hexagonal MgMoN$_{2}$(0001) on top of trigonal MgBe$_{2}$N$_{2}$(0001) by r²SCAN+rVV10 → interfacial work of separation 1.54 J m-2, shortest interatomic distance across the interface 1.82 angstrom, potential step due to the interface dipole 0.562 eV
rhombohedral LaCuO$_{3}$(10-14) deposited on tetragonal AlInP$_{2}$(112) [zincblende (110)] by r²SCAN+rVV10 with HSE06 band edges (remark: this method failed a lab check: a barrier's change between two metals on one substrate) → electron barrier height 1.24 eV, hole barrier height 0.943 eV
CuZn(110) on ZnO(10−10) (wurtzite structure) by r²SCAN+rVV10 → interface spacing 2.12 angstrom
SrO(001)/Pt(111) interface by r²SCAN+rVV10 → interface spacing 2.57 angstrom
rock-salt LaTe (space group Fm-3m) by DFT (r2SCAN) → energy released on reaction with solid magnesium 0.00 eV per Mg atom, first-stage gravimetric Mg uptake capacity 0.0 %
K$_{0.5}$Ag$_{0.5}$TaO$_{3}$/Ca$_{0.5}$Pb$_{0.5}$TiO$_{3}$ heterostructure, strained to SrTiO$_{3}$ (001) by a dielectric-dependent hybrid + SOC → valence band offset of K$_{0.5}$Ag$_{0.5}$TaO$_{3}$ with respect to Ca$_{0.5}$Pb$_{0.5}$TiO$_{3}$ -1.11 eV, calculated band gap of K$_{0.5}$Ag$_{0.5}$TaO$_{3}$ 3.50 eV, calculated band gap of Ca$_{0.5}$Pb$_{0.5}$TiO$_{3}$ 2.26 eV
P63/mmc PtSn(10-10) on F-43m Li2AgSb(110) by r²SCAN+rVV10 with HSE06 band edges (remark: this method failed a lab check: a barrier's change between two metals on one substrate) → electron barrier height 0.969 eV, hole barrier height -0.304 eV
orthorhombic PtSi(011) on top of tetragonal MoSi$_{2}$(001), coincidence cell 2 by r²SCAN+rVV10 → interfacial work of separation 2.34 J m-2, shortest interatomic distance across the interface 2.25 angstrom, work function of PtSi minus that of MoSi$_{2}$ 0.405 eV
LaScO$_{3}$(001)/Pb(001) interface by r²SCAN+rVV10 (remark: this method failed a lab check: a work of adhesion's change between two substrates) → interfacial work of separation 0.510 J m-2, W$_{adh}$ (upper limit 2 × metal surface energy) 0.513 J m-2, contact angle (CA) 84.3 degrees
tetragonal ZrO$_{2}$(101)/tetragonal ZrGeO$_{4}$(112) heterostructure, coincidence cell 2 by r²SCAN+rVV10 with HSE06 band edges → valence band offset of ZrO$_{2}$ with respect to ZrGeO$_{4}$ -0.153 eV, conduction band offset of ZrO$_{2}$ with respect to ZrGeO$_{4}$ -0.283 eV
cubic MgPd(110) on top of monoclinic Sc$_{2}$Si$_{2}$O$_{7}$(110) by r²SCAN+rVV10 (remark: this method failed a lab check: work of separation) → interfacial work of separation 0.833 J m-2
cubic Ag(110) deposited on monoclinic SrGa$_{4}$O$_{7}$(110) by r²SCAN+rVV10 with HSE06 band edges (remark: this method failed a lab check: a barrier's change between two metals on one substrate) → electron barrier height 1.22 eV, hole barrier height 3.16 eV
cubic TiRe(110) on top of cubic Cu$_{3}$VSe$_{4}$(110) by r²SCAN+rVV10 (remark: this method failed a lab check: work of separation) → interfacial work of separation 3.07 J m-2
hexagonal Ti$_{2}$AlN(0001) on top of orthorhombic BaSiO$_{3}$(001) by r²SCAN+rVV10 → shortest interatomic distance across the interface 2.06 angstrom, potential step due to the interface dipole 3.79 eV
LiTaO$_{3}$(10−10)/Cu(001) interface by r²SCAN+rVV10 (remark: this method failed a lab check: a work of adhesion's change between two substrates) → interfacial work of separation 1.00 J m-2, W$_{adh}$ (upper limit 2 × metal surface energy) 1.00 J m-2, contact angle (CA) 120 degrees
cubic Au(111) on top of hexagonal Sr$_{3}$GaN$_{3}$(0001) by r²SCAN+rVV10 → shortest interatomic distance across the interface 2.39 angstrom, potential step due to the interface dipole 2.63 eV